Computed values

Task: estimate the MS0 result for HfSnO3 (#221).
Answer: formation energy -2.51 eV/atom

Task: estimate the DFT-PBEsol result for Ru2DyP2 (#139).
Answer: formation energy -1.13 eV/atom

Task: estimate the r²SCAN+rVV10 result for PtLa2CaO (#123).
Answer: formation energy -1.60 eV/atom

Q: What does TM give for SrCaNI (P-3m1)?
A: The formation energy is -1.28 eV/atom.

Q: What does DFT (r2SCAN) give for Ru2NbV3 (#123)?
A: The formation energy is -0.24 eV/atom.

Q: What does DFT-PBEsol give for InAl5P3Bi3 (P3m1)?
A: The formation energy is -0.07 eV/atom.

Task: estimate the rev-vdW-DF2 result for WVCN (#156) (remark: doubtful: it includes the strain energy of another functional's geometry).
Answer: formation energy -0.72 eV/atom

Q: What does vdW-DF give for ordered CoSbTe0.25Se0.75 (#146) (remark: doubtful: it includes the strain energy of another functional's geometry)?
A: The formation energy is 0.01 eV/atom.

Task: estimate the DFT-PBEsol result for NbTi3Si2 (#65).
Answer: formation energy -0.61 eV/atom

Task: estimate the DFT (LDA) result for InAl4As3Bi2 (#44) (remark: doubtful: it includes the strain energy of another functional's geometry).
Answer: formation energy -0.16 eV/atom

Q: What does r²SCAN+SOC give for AlWSe4 (#65)?
A: The formation energy is -0.37 eV/atom.

Q: What does DFT (LDA) give for BaSr2Pb3S6 (C2/m) (remark: doubtful: it includes the strain energy of another functional's geometry)?
A: The formation energy is -1.41 eV/atom.

Q: What does DFT (r2SCAN) give for ScCuSiTe4 (#82)?
A: The formation energy is -0.46 eV/atom.

Task: estimate the DFT (LDA) result for CsHSe (P21/m) (remark: doubtful: it includes the strain energy of another functional's geometry).
Answer: formation energy -0.73 eV/atom
When CsHSe (Pm-3m) is measured, the formation enthalpy is -36.7 kcal/mol (298 K).

Task: estimate the DFT (r2SCAN) result for ordered Sc0.25Ga0.5Al0.25N (#82).
Answer: formation energy -1.16 eV/atom

Task: estimate the hybrid DFT (HSE06) result for SnAu2Ni2Ag (#44).
Answer: formation energy 0.12 eV/atom

Task: estimate the SevenNet-l3i5 (machine-learned potential) result for LaPtGa2Al (Imm2).
Answer: formation energy -0.90 eV/atom

Task: estimate the optB86b-vdW result for Ni2HfLa (#38) (remark: doubtful: it includes the strain energy of another functional's geometry).
Answer: formation energy -0.31 eV/atom

Q: What does DFT (r2SCAN) give for Cu2Ni2Ge (#164)?
A: The formation energy is 0.04 eV/atom.

Q: What does hybrid DFT (HSE06) give for WHfN2 (#187) (remark: doubtful: it includes the strain energy of another functional's geometry)?
A: The formation energy is -0.71 eV/atom.

Q: What does DFT (r2SCAN) give for Ga2S2Se (#44)?
A: The formation energy is -0.77 eV/atom.

Task: estimate the MACE-MPA-0 (machine-learned potential) result for Cu3Sc2YO6 (#12).
Answer: formation energy -2.49 eV/atom

Task: estimate the DFT-PBEsol result for ordered Ga0.2Al0.8N (#87).
Answer: formation energy -1.15 eV/atom

Task: estimate the MACE-MPA-0 (machine-learned potential) result for In3Sc3BN7 (#160).
Answer: formation energy -0.44 eV/atom

Task: estimate the DFT-PBEsol result for CuScMg (#189).
Answer: formation energy -0.14 eV/atom

Q: What does r²SCAN+rVV10 give for TlHSe (#6)?
A: The formation energy is -0.21 eV/atom.

Task: estimate the BEEF-vdW result for Al2Pt3Mo (#123).
Answer: formation energy -0.67 eV/atom

Q: What does DFT-PBEsol give for Rh4Ru2Sc3Zr3 (#139)?
A: The formation energy is -0.83 eV/atom.

Q: What does optB88-vdW give for AlRu3Ti2 (#123) (remark: doubtful: it includes the strain energy of another functional's geometry)?
A: The formation energy is -0.78 eV/atom.

Task: estimate the WC result for ordered Cd0.4Zn0.6Se0.6Te0.4 (#160) (remark: doubtful: it includes the strain energy of another functional's geometry).
Answer: formation energy -0.43 eV/atom

Q: What does hybrid DFT (HSE06) give for ZnGaAsS (R3m)?
A: The formation energy is -0.67 eV/atom.

Task: estimate the DFT-PBEsol result for PtNb2 (#140).
Answer: formation energy -0.40 eV/atom